Simulation summary

Cd₃ZnSeTe₃ (R3m, No. 160)
functional: PET-MAD-S 1.6 (machine-learned potential)
formation enthalpy: -0.6 eV atom⁻¹

ZnCuO₂ (P4/mmm, No. 123)
functional: SevenNet-l3i5 (machine-learned potential)
formation enthalpy: -0.7 eV atom⁻¹

ZrGe₂SiO₈ (Amm2, No. 38)
functional: DFT-r2SCAN
formation enthalpy: -2.4 eV atom⁻¹

Pb₃SeTe₂ (P3̄m1, No. 164)
functional: AM05
formation enthalpy: -0.5 eV atom⁻¹

LaNaOS (P4/nmm, No. 129)
functional: DFT-PBE
formation enthalpy: -2.3 eV atom⁻¹

Li₄CaHgSn₂ (R3̄m, No. 166)
functional: vdW-DF-cx
formation enthalpy: -0.5 eV atom⁻¹

ZrSiCSn (Pmn2₁, No. 31)
functional: DFT-PBEsol
formation enthalpy: 0.0 eV atom⁻¹

ordered Sn₀.₁Si₀.₄Ge₀.₅ (I4̄, No. 82)
functional: DFT-r2SCAN
formation enthalpy: 0.0 eV atom⁻¹

Nb₆CN₂ (P3̄m1, No. 164)
functional: AM05
remark: doubtful: it includes the strain energy of another functional's geometry
formation enthalpy: -0.9 eV atom⁻¹

Lu2Mn3B2P4 (Cmmm)
functional: DFT-PBE
formation enthalpy: -0.5 eV atom⁻¹

HgInO₂ (P4mm, No. 99)
functional: SevenNet-0 (machine-learned potential)
remark: doubtful: it includes the strain energy of another functional's geometry
formation enthalpy: -0.7 eV atom⁻¹

SnSi2O6 (C222)
functional: SCAN
remark: doubtful: it includes the strain energy of another functional's geometry
formation enthalpy: -2.5 eV atom⁻¹

Mg₃Al₄ (C2/m, No. 12)
functional: PET-MAD-S 1.6 (machine-learned potential)
formation enthalpy: 0.0 eV atom⁻¹

Mg₂Zn₂S₃Se (P3m1, No. 156)
functional: MACE-MPA-0 (machine-learned potential)
formation enthalpy: -1.1 eV atom⁻¹

SiGe₅ (I4̄m2, No. 119)
functional: DFT (LDA)
formation enthalpy: 0.0 eV atom⁻¹

GaAlNBi (Pmm2, No. 25)
functional: PET-MAD-S 1.6 (machine-learned potential)
formation enthalpy: -0.1 eV atom⁻¹

NaLaSeTe (R3m, No. 160)
functional: DFT-PBEsol
formation enthalpy: -1.6 eV atom⁻¹

BaPtIn (P6̄m2, No. 187)
functional: PET-MAD-S 1.6 (machine-learned potential)
formation enthalpy: -0.8 eV atom⁻¹

ordered Ge₀.₂Si₀.₈C (R3m, No. 160)
functional: DFT (LDA)
remark: doubtful: it includes the strain energy of another functional's geometry
formation enthalpy: -0.1 eV atom⁻¹

Mn2SeTe (P4/mmm)
functional: DFT-PBEsol
remark: not the ground state; doubtful: it includes the strain energy of another functional's geometry
formation enthalpy: 0.0 eV atom⁻¹

ZrCo₃B₃C (P6₃/m, No. 176)
functional: DFT-PBE
formation enthalpy: -0.2 eV atom⁻¹

ordered Ta₀.₅Nb₀.₅Te₄ (P422, No. 89)
functional: DFT-PBEsol
formation enthalpy: -0.3 eV atom⁻¹

Sn₂InTaO₆ (P4/mmm, No. 123)
functional: DFT-PBEsol
remark: doubtful: it includes the strain energy of another functional's geometry
formation enthalpy: -1.8 eV atom⁻¹

PbSrHfSnO6 (Pmmm)
functional: DFT-PBE
formation enthalpy: -2.3 eV atom⁻¹

NiCuAl6 (P-6m2)
functional: PET-OMat-S (machine-learned potential)
formation enthalpy: -0.1 eV atom⁻¹

SrBaTi₂O₆ (Fm3̄m, No. 225)
functional: DFT-r2SCAN
remark: doubtful: it includes the strain energy of another functional's geometry
formation enthalpy: -3.4 eV atom⁻¹

PdMoSe₄ (P2/m, No. 10)
functional: r2SCAN+rVV10
formation enthalpy: -0.3 eV atom⁻¹

PtGeSeTe (P4/mmm, No. 123)
functional: DFT (LDA)
remark: doubtful: it includes the strain energy of another functional's geometry
formation enthalpy: -0.1 eV atom⁻¹

PbCaTi2O6 (Cmcm)
functional: revPBE
formation enthalpy: -2.7 eV atom⁻¹

EuCu₂Sb₂ (P4/nmm, No. 129)
functional: PBE+U
formation enthalpy: -0.4 eV atom⁻¹

GaBAsSb (P3m1, No. 156)
functional: MACE-MPA-0 (machine-learned potential)
formation enthalpy: 0.2 eV atom⁻¹

SnGeGaSb₃Te₈ (Pm, No. 6)
functional: DFT-r2SCAN
remark: doubtful: it includes the strain energy of another functional's geometry
formation enthalpy: 0.0 eV atom⁻¹